According to PBEsol with the coupling to phonons, BaIn5 [P6/mmm] has an electronic heat capacity coefficient γel of 14.63 mJ/(mol K²). At the r2SCAN meta-GGA level, CdMg2O3 [Immm] shows an incompressibility of 157 GPa. At the HSE06 hybrid DFT level, AgBiCl6Cs2 double perovskite [Fm-3m] shows a calculated minimum direct band gap of 3.84 eV. At the r2SCAN meta-GGA level, the (10-11) surface of As2CaCd2 [P-3m1] shows a surface energy of 0.47 J m-2. According to r²SCAN+rVV10, CdIn3Sb3Te [R3m] has a density of 5.67 g/cm3, an energy relative to competing phases of 42 meV atom⁻¹ and a crystal binding energy relative to isolated atoms of 2.76 eV per atom. At the HSE06, of the electrons alone, at long wavelengths level, Ga2O5Sr2 [Pbca] shows an optical birefringence of 0.007 and a refr. index of 1.787. In the lab, Ti2O3 (R-3c) shows an electronic permittivity of 31.2 (in the basal plane, IR reflectance oscillator fit). At the r2SCAN meta-GGA level, Th2S3-type Ti2O3 [Pnma] shows an ion-clamped dielectric constant (r²SCAN) of 16.72. According to time-dependent LDA, GaLi12Mg6 [R-3] has a TDDFT principal electron energy-loss peak position of 9.5 eV. At the r2SCAN meta-GGA level, Mg3S2Se [Cc] shows an ion-clamped dielectric constant (r²SCAN) of 3.93. According to r²SCAN, from the optical spectrum, IrLaMg3 [P2_1/m] has an intraband plasma energy ħω_p of 3.11 eV. At the r²SCAN, with independent particles level, GePtZn [Pnma] shows an Im(ñ) of the film at 365 nm of 2.65 and a Re(ñ) of the film at 365 nm of 2.81. According to r2SCAN meta-GGA, the (100) surface of Co4MnTh [Cmmm] has a surface energy of 1.93 J m-2.